Calculations on CaUNbO6 (P-31c, trigonal) with r2SCAN+U yield an effective mass of conduction electrons within the a–b plane of 6.1 m₀ and a m_e* along c of 16 m₀. Calculations on CsReBrCl3 (Ama2, orthorhombic) with r2SCAN+rVV10 shifted to the HSE06 gap yield a computed absorption threshold measured from the band-gap energy of 0.03 eV, a lowest photon energy with direct absorption coefficient α_dir ≥ 10 μm⁻¹ of 1.88 eV, a direct optical absorption coefficient α at λ = 589 nm of 0.0082 per μm and a photovoltaic efficiency limit of a 0.5 μm film from direct optical transitions of 13.2 %.